SiH3(NMe2) adsorbed on Si0.5Ge0.5(100)-(2×1), with one H on each dimer atom, coverage 0.82 per nm², intact
functional: r2SCAN+rVV10
remark: one random arrangement of the alloy
total Bader charge summed over the adsorbate atoms, net of nuclear charge: -0.01 e
vacuum level shift upon adsorption: -0.16 eV

HfO<sub>2</sub>(-111) (monoclinic, hydroxylated, 2.3 terminal OH nm⁻² + 2.3 bridging OH nm⁻²), surface Hf atom (bonded to 6 O, and to Cl of the adsorbate; 1.6 Å below the adsorbate-free surface's top heavy atom; one of 3 alike) beside intact adsorbed ZrCl4, coverage 0.76 per nm²
functional: r2SCAN ΔSCF on r2SCAN+rVV10 geometries
remark: its lab check passed, but had no case like this; its calibration, in a metal, may not carry over; at best metastable, as a reacted form is lower; a bond of the surface opens; less sure for a transition metal in a compound
hafnium 4f7/2 ionisation energy referred to the adsorbate-free surface's vacuum level after calibration against a single measured line: 21.52 eV

gaseous Ru(C6H6)(C4H6)⁻, doublet, anion of: (benzene)(butadiene)ruthenium
functional: ωB97X-D3(BJ)
remark: the ion is at best metastable
Hirshfeld atomic charge of Ru: 0.34 e
Hirshfeld charge on the benzene ligand: -0.67 e
Hirshfeld charge on the butadiene ligand: -0.67 e
spin population (Hirshfeld) of the ruthenium atom: 0.16
Hirshfeld spin population on the benzene ligand: 0.78
Hirshfeld spin population on the butadiene ligand: 0.07

gaseous AlEt3(AsH3)
functional: PBE0-D3(BJ)
molecular dipole: 2.41 D
E(HOMO): -6.59 eV
calculated HOMO-LUMO energy gap: 5.92 eV
E<sub>ZPE</sub>: 570.2 kJ mol⁻¹
entropy at 298 K and standard pressure: 520 J/(mol K)
wavenumber of the strongest IR-active mode in the harmonic approximation: 3014 cm^-1

B–O bond scission by H<sub>3</sub>PO<sub>4</sub>(aq) in the B(OH)<sub>2</sub>-OSi(OH)<sub>3</sub> cluster model of borosilicate glass, 3 further explicit waters, etchant at 1 mol/L, associative path
functional: LC-ωPBE-D3(BJ)/SMD//B3LYP-D4
remark: this method missed its lab check
largest free energy barrier at 25 °C measured from the reactants or any preceding minimum: 48.9 kJ mol⁻¹
log10 of the reaction rate per bond in 1/s from the Eyring equation at 25 °C with 1 M etchant: 4.2

amorphous Al<sub>2</sub>O<sub>3</sub> with 7.2×10¹⁴ OH/cm², reaction W(CO)6 → W(CO)5* + CO, 1.11 nm² cell
functional: optB88-vdW//r2SCAN+rVV10
remark: r2SCAN+rVV10 missed its lab check on barriers; one patch of a glass that a learned potential made; other bonds change too; the slab has a lower form
energy of the transition state with respect to the separated reactants: 0.39 eV

amorphous SiO<sub>2</sub> with 4.1×10¹⁴ OH/cm², reaction Mo(CO)6 → Mo(CO)5* + CO at a full inhibitor layer of CF3COOH (bound by CF3COOH + OH* → C2O2F3* + H2O; 3.4 per nm²), less one molecule per cell,, 1.45 nm² cell, gas at 10 Pa
functional: transition-state theory on rev-vdW-DF2//r2SCAN+rVV10
remark: not checked against measurements; one patch of a glass that a learned potential made; the slab has a lower form; with estimated vibrations
Arrhenius activation energy of the reaction from the adsorbed state at 250 °C: 1.46 eV
log10 of the first-order rate constant for reaction of the adsorbed species, in s⁻¹, at 250 °C: -1.8
log10(k_−1/s⁻¹) for the reverse step at 250 °C: 8.3
Arrhenius desorption energy E<sub>des</sub> of the gaseous product, T = 250 °C: 0.09 eV
base-10 logarithm of the product desorption rate constant in s⁻¹ at 250 °C: 12.6
lg of the reactive collision probability at the surface at 250 °C: -14.5

gas-phase reaction MgCpH → MgCp + H
functional: a collision-limit estimate on CCSD(T)//PBE0-D3(BJ)
remark: not checked against measurements
log10 of the upper limit to the high-pressure-limit rate constant (s⁻¹) at 200 °C: -16.5
log10 of the upper limit to the high-pressure-limit rate constant (s⁻¹) at 300 °C: -10.8
log10 of the upper limit to the high-pressure-limit rate constant (s⁻¹) at 400 °C: -6.8